DFT results

Formula, Space group, Functional, Result
SrCa2Mg2In2, R-3m, r²SCAN, magnitude of e²qQ/h at the Ca site 0.169 MHz; Ca NQR frequency ν_NQR (highest line) 0.036 MHz; zz component of the Mg electric-field-gradient tensor in its principal axis system 2.74 ×10²¹ V/m²; electric field gradient asymmetry η at the magnesium nucleus 0.00; magnitude of e²qQ/h at the Mg site 13.2 MHz; Mg NQR frequency ν_NQR (highest line) 3.96 MHz
IrCu4Zn3, Immm, r²SCAN, N(E_F) including spin-orbit coupling 0.27 per eV per atom; cohesive energy E_c including the spin-orbit interaction 3.43 eV/atom
hexagonal Sn3Ir2, #194, r²SCAN, n(Ir 5d) per atom summed over filled states 8.2; occupied Ir 5d band center relative to the Fermi level -2.59 eV; n(Sn 5s) per atom summed over filled states 1.4; occupied Sn 5s band center relative to the Fermi level -7.68 eV; n(Sn 5p) per atom summed over filled states 2.5; occupied Sn 5p band center relative to the Fermi level -3.68 eV
tetragonal GaRh5Mg2Si2, #127, r²SCAN, ħω_p 3.19 eV; RMS Fermi velocity 4.33 ×10⁵ m/s; ρ_0λ product 23.6 ×10⁻¹⁶ Ω m²; lowest Drude plasma frequency 2.08 eV; largest principal value of ω_p 4.68 eV; figure of merit ρλ along the optimal transport axis 11.4 ×10⁻¹⁶ Ω m²
hexagonal Al3CoZr2, #194, r²SCAN, elastic stiffness C11 252 GPa; elastic stiffness C12 64.2 GPa; elastic stiffness C13 67.4 GPa; elastic stiffness C33 247 GPa; elastic stiffness C44 94.9 GPa
monoclinic CrLiPO4, #11, r2SCAN+U, E_above_hull 45 meV atom⁻¹; calculated density 3.48 g/cm^3
monoclinic Pt3Sr3Ge, #12, r²SCAN, zz component of the Ge electric-field-gradient tensor in its principal axis system 4.58 ×10²¹ V/m²; electric field gradient asymmetry η at the germanium nucleus 0.08; magnitude of e²qQ/h at the Ge site 21.7 MHz; Ge NQR frequency ν_NQR (highest line) 3.62 MHz
cubic Pd2TiMg3, #227, r²SCAN, volume-normalised absorption cross-section of a small spherical particle in water over 400–700 nm 14 μm²/μm³; volume-normalised absorption cross-section of a small spherical particle in water over 700–1350 nm 3.9 μm²/μm³
Tl2CdVF6, Fm-3m, r2SCAN+U, formation enthalpy -2.4 eV/atom
Ba2ZnB6O12, P-1, r2SCAN shifted to the HSE06 gap, "refractive index n for 589 nm light polarised almost normal to the a–b plane 1.60; n (λ = 589 nm, E at 8° to a) 1.69; n (λ = 589 nm, E at 22° to b) 1.69"
tetragonal Ga2In4Ca, #125, r²SCAN, formation enthalpy -0.3 eV/atom
rhombohedral IrRhMg2O6, #146, r²SCAN, zz component of the Rh electric-field-gradient tensor in its principal axis system 4.19 ×10²¹ V/m²; electric field gradient asymmetry η at the rhodium nucleus 0.00